According to r²SCAN, Ti2MoWGe4Si4 (space group C2) has a density of states within about 0.4 eV of the Fermi energy of 0.345 states/eV per atom and an energy relative to the composition-weighted average of TiMoGe₂Si₂ and TiWGe₂Si₂ in their C2 forms of -0.189 meV atom⁻¹.
At the LAK level, a (0001)-oriented surface of lonsdaleite (C) (space group P6₃/mmc) (H-terminated 14.6 Å slab) shows an EA of 0.50 eV.
At the LDA level, a neutral vanadium antisite on the Si site (site 1 of 2) in orthorhombic VTi₃Si₄ (space group Pmmm) (32-atom supercell) shows a density of states within about 0.4 eV of the Fermi energy of 0.695 states/eV per atom.
According to r²SCAN, a (110)-oriented L21 NbRu₂Al surface (8.7 Å thick) has an electron work function of 4.49 eV.
At the SCAN level, the (010) surface of GaAl2As3 (space group Imm2) (12.2 Å film) shows an IP of 5.40 eV.
At the rSCAN level, the (110) surface of zinc-blende AlP (space group F-43m) (9.7 Å film) shows an EA of 4.75 eV.
At the GGA-PBE level, a (110)-oriented orthorhombic Mo₂CoNi surface (space group Pmmm) (6.5 Å thick) shows a nearest-neighbor distance averaged over all atoms of 2.565 angstrom, a film thickness t from the outermost nuclear positions of 4.263 angstrom and a minimum atomic pair distance r_min of 2.537 angstrom.
At the PBE+D3(BJ) level, a neutral As vacancy in zinc-blende InAs (space group F-43m) (32-atom cell) (remark: doubtful) shows a total spin moment per cell of 0.244 μ_B and a largest local spin magnetic moment μ_spin of 0.029 μ_B.